## infinite-layer LaNiO2
revPBE+D3 results
heat of formation: -2.1 eV atom⁻¹

## Co3Al2Si3O12 garnet
optB88-vdW results
heat of formation: -2.4 eV atom⁻¹

## α-Cs3Sb2Cl9 (P321)
MS2 results
heat of formation: -1.5 eV atom⁻¹

## type-a KCuF3
PBE results
heat of formation: -2.1 eV atom⁻¹

## C15 GdAl2
PBE results
heat of formation: -0.5 eV atom⁻¹

## PtS (P42/mmc)
r2SCAN results
heat of formation: -0.6 eV atom⁻¹
experimental value: formation enthalpy -81.6 kJ/mol (cooperite)

## Th2S3 (Pnma)
SCAN results
heat of formation: -2.2 eV atom⁻¹
experimental value: formation enthalpy -1084 kJ/mol (298.15 K)

## ErBiW2O9 (Pnma)
BEEF-vdW results
heat of formation: -2.3 eV atom⁻¹

## LiNb3O8 (P21/c)
PBEsol results
heat of formation: -2.7 eV atom⁻¹

## Ba3Bi2TeO9 (P-3c1)
MS2 results
heat of formation: -2.0 eV atom⁻¹

## beta-SrCN2
RPBE results
heat of formation: -0.8 eV atom⁻¹
experimental value: SrCN2 (phase not stated): formation enthalpy -72.5 kcal/mol (298 K)

## dolomite (CaMg(CO3)2)
PBE0 results
heat of formation: -2.2 eV atom⁻¹
experimental value: formation enthalpy -2315 kJ/mol (hexagonal)